Computed values

r2SCAN predicts that an O atom (bonded to 2 In and 2 Zn; 3.75 Å from the defect) at interstitial H (charge +1; as a hydroxyl; nearest metals In at 2.8 Å, Zn at 2.9 Å, In at 3.0 Å, Zn at 3.0 Å and In at 3.1 Å) in low-density amorphous structure of InGaZnO4 at 5.24 grams per cubic centimetre (remark: not checked against measurements; a learned potential made the glass; includes a lasting rearrangement of the glass; without the cell's charged background, about 0.2 eV higher per unit of positive charge; with the core hole its sign may differ) has an initial-state ΔBE(O 1s) vs. the O mean in the defect-free film of -0.53 eV and an initial-state O 1s core-level binding energy shift relative to the same atom in the defect-free structure of -0.33 eV.